We ran r2SCAN meta-GGA on Si3Ge (space group P-4m2) in which Al replaces 0.521% of the Si atoms (1.9×10²⁰ cm⁻³) (ordered alloy, charge-neutral dopants repeated periodically, Si_2Ge_2-coordinated site, cell at the pristine-host r2SCAN lattice, site symmetry mm2 (C2v), spin-orbit omitted) (remark: not checked against measurements; another form is close in energy, and other methods may prefer it) and found that its Fermi level position below the valence band maximum of the undoped host at the same hole concentration with a jellium background is 0.124 eV.
When Y on Hf's site next to interstitial H in monoclinic HfO2 (P21/c) (charge -1, spin 1/2, about C1 symmetry, nucleus: H with 1 O at 0.98 Å, 1 Hf at 2.33 Å and 1 Y at 2.73 Å, part of the defect, 2.33 Å from the atom with the most spin) is calculated with HSE06 hybrid DFT (remark: this charge is never the stable one), the smallest-magnitude principal value of the ¹H hyperfine tensor is 5.58 MHz, the intermediate-magnitude principal value of the ¹H hyperfine tensor is 6.72 MHz and the ¹H principal hyperfine coupling constant (largest in magnitude) is 12.6 MHz.
We ran rev-vdW-DF2 on SiH3CH3* dissociation into SiH2CH3* and H* on the Si-terminated (112) surface of tetragonal WSi2 with 12.9 preadsorbed O atoms per nm² (slab cell with a surface area of 1.24 nm²) (remark: not checked against measurements; the surface itself rearranges; may include a further rebuilding of the surface) and found that its reaction energy with each species adsorbed separately is -0.14 eV.
When a Li–F defect pair (Li_Ga–F_i) in gallium nitride (spin magnetic moments of 0 and 1 μB in charge states -1 and -2, respectively) is calculated with HISS (remark: a lower electronic state was found; from an extrapolated curve; such values missed their lab check), the E_rel (q = -2, from the q = -1 geometry) is 4.83 eV.
When the removal of one surface atom as GeS(g) on initially unpassivated, dimerized germanium (100) in the buckled p(2×2) structure, after adsorbing 3.1 sulfur atoms per nm² (1.28 nm² slab cell) is calculated with RPBE//r2SCAN+rVV10 (remark: not checked against measurements; a rebuilt layer, which a real surface needn't reach; an upper bound), the energy required for removal at the least strongly held site found, any ligands being taken from the surface is 1.65 eV.
We ran r2SCAN meta-GGA on Si on B's site at the As core of the 30° Shockley partial in BAs (F-43m) (Burgers vector 1/6⟨112⟩, line along ⟨110⟩, glide plane (111), core structure: glide set, with its core atoms paired along the line, one defect per 13.5 Å of line) (remark: not checked against measurements; includes the potential of a charged line, which depends on the cell) and found that its +1/-1 charge-state transition energy at the dislocation core, referenced to the bulk valence band edge is 0.40 eV.
We ran harmonic transition-state theory on rev-vdW-DF2 on the reaction CoCp(CO)2* → Co(cyclo[CCHCHCHCH])(CO)2* + H* on Si-terminated CoSi2(111) precovered with 2.7 N(CH3)2 per nm² (slab cell with a surface area of 1.49 nm²) (remark: this method missed its lab check on clean surfaces' barriers; may be too fast, as any rise to the separated fragments isn't counted) and found that its log10(kf/s⁻¹) at 200 °C is 1.1, its log10(kf/s⁻¹) at 300 °C is 3.1, its log10(kf/s⁻¹) at 400 °C is 4.5 and its log10 of the probability of reaction per impinging gas molecule at 300 °C, provided the layer does not block it is -5.0.
When IrCl(CO)3 adsorbed on Ir(111) precovered with 15.5 Zn per nm² (1.03 nm² cell) is calculated with rev-vdW-DF2 (remark: this method missed its lab check on clean surfaces; it may split as it lands; it binds differently on the clean surface), the weakening of adsorption relative to the clean surface (positive if weaker) is 1.94 eV.
When Pt in an interstitial position (Pt_i) in 4H-silicon carbide (P6_3mc, No. 186) (4H polytype, charge -1, spin 1/2, about C1 symmetry, nucleus: Si with 2 C at 1.81 to 1.85 Å, 1 Pt at 2.13 Å and 2 Si at 2.54 to 2.57 Å, with the most spin) is calculated with HSE06 hybrid DFT (remark: the isotropic part lacks core polarization), the weakest principal silicon-29 hyperfine coupling is -289 MHz, the intermediate-magnitude principal value of the ²⁹Si hyperfine tensor is -290 MHz and the largest-magnitude principal value of the ²⁹Si hyperfine tensor is -419 MHz.
When a Ta atom (bonded to 5 Cl, and to O of the surface) of intact adsorbed TaCl5 on β-Si3N4(0001) with 6.0 OH and 6.0 NH per nm² (coverage 0.67 per nm²) is calculated with PBEsol ΔSCF on r2SCAN+rVV10 geometries (remark: not checked against measurements; the surface is metastable, as it has a lower form; a bond of the surface opens; less sure, as electrons probably drifted into a level that the hole pulls down; less sure for a transition metal in a compound), the Ta 4f7/2 CLS relative to Ta coordinated to 5 Cl in an isolated TaCl5 molecule is -1.59 eV.
When a Zn atom (bonded to 4 O; 3.91 Å from the defect) at an O vacancy holding one H (charge +1; as H on metal; the missing O was bonded to 4 Zn; nearest metals Zn at 1.8 Å, Zn at 1.9 Å, Zn at 2.6 Å, Zn at 2.7 Å and Zn at 3.1 Å) in gallium zinc oxide (amorphous, 1 Ga per 5 Zn) is calculated with HSE06 on r2SCAN geometries (remark: such values missed their lab check; a learned potential made the glass), the QCC C_Q for Zn-67 is -49.0 MHz.
We ran LAK on r2SCAN geometries on Zn-doped InAlP2 (P-4m2, 1.4×10²¹ cm⁻³, 12.5% of In sites substituted) (atomically ordered alloy, neutral dopants on a regular lattice, r2SCAN cell of the dopant-free crystal, SOC off) (remark: not checked against measurements) and found that its energy difference between the valence band edge and the Fermi level (Ev − EF) is 0.261 eV and its CBM position above EF is 2.579 eV.
We ran LAK on r2SCAN geometries on an O atom (bonded to 1 Ga and 3 Zn; 3.00 Å from the defect) at an O vacancy with one H 3.1 Å away (charge -1; as H on metal; the missing O was bonded to 1 In, 1 Ga and 2 Zn; the metals nearest to the vacant site are In at 1.7 Å, In at 2.1 Å, Zn at 2.2 Å, Ga at 2.7 Å and Zn at 3.2 Å) in amorphous oxide with a metal composition of In:Ga:Zn = 1:1:2 (remark: such values missed their lab check; a learned potential made the glass; metals trap two of the electrons, and in HSE06 such forms are almost never as stable as charge +1; includes a lasting rearrangement of the glass) and found that its ¹⁷O quadrupolar coupling constant C_Q is 1.86 MHz.
We ran HSE06 hybrid DFT on a Ge–Sr defect pair (Ge_Zr–Sr_Zr) in monoclinic zirconia (charge -1, spin 1/2, about C1 symmetry, nucleus: O with 3 Zr at 2.06 to 2.14 Å, 2.71 Å from the atom with the most spin) (remark: this charge is never the stable one) and found that its p-projected spin magnetization within the atom's PAW sphere is 0.015 electrons.
When the reaction of HfI4 with HBr to form HfBrI3 and HI in the gas phase is calculated with r2SCAN-D4//ωB97X-D3(BJ) (remark: the same calculation in ωB97M-V missed its lab check on activation energies), the singlet TS enthalpy relative to isolated reactants (T = 298 K) is 11.2 kJ/mol.
We ran r2SCAN meta-GGA on a Ga atom (neighbours O at 1.82, 1.92, 1.95, 2.00 and 2.02 Å; nearest metal Ga at 2.78 Å; 6.78 Å from the defect) at an O vacancy holding one H (charge 0; as H on metal; the missing O was bonded to 2 In, 1 Ga and 1 Zn; nearest metals Ga at 1.8 Å, Zn at 2.0 Å, In at 2.3 Å, In at 3.6 Å and In at 3.7 Å) in non-crystalline InGaZnO4 formed by cooling at 270 kelvin per picosecond (remark: not checked against measurements; a learned potential made the glass; this method's Ga and In couplings were 30 to 70% too small in two measured radicals; the isotropic part lacks core polarization; this form is never the stable one in HSE06) and found that its isotropic ⁶⁹Ga hyperfine interaction A_iso is 75.9 MHz, its smallest-magnitude principal value of the ⁶⁹Ga hyperfine tensor is 72.2 MHz, its ⁶⁹Ga hyperfine coupling Ayy (intermediate-magnitude principal value) is 72.5 MHz and its largest-magnitude principal value of the ⁶⁹Ga hyperfine tensor is 82.9 MHz.